Computed values

- H elimination from AlH3(N(CH3)3)* on Mo(110) precovered by 8.0 Cl/nm², yielding AlH2(N(CH3)3)* + H*, lateral cell area: 1.12 nm²: rev-vdW-DF2 (remark: this method missed its lab check on clean surfaces' barriers; the layer rearranges into a higher form than its reference, and a lower one may exist; it may split as it lands; the barrier may be too high, as the path starts above the reactants' lowest state; the saddle has no imaginary mode on a rigid slab) activation barrier from the adsorbed reactant 0.45 eV
- bare (111) surface of cubic bixbyite In2O3, surface In atom (bonded to 5 O, and to N of the adsorbate; 1.2 Å below the adsorbate-free surface's top heavy atom) beside intact adsorbed SiMe3(NMe2), 0.56 nm⁻² coverage: PBEsol ΔSCF on r2SCAN+rVV10 geometries (remark: its lab check passed, but had no case like this; its calibration, in a metal, may not carry over) core-level In 3d5/2 binding energy (from the vacuum level of the adsorbate-free surface, calibrated to one measured line) 449.41 eV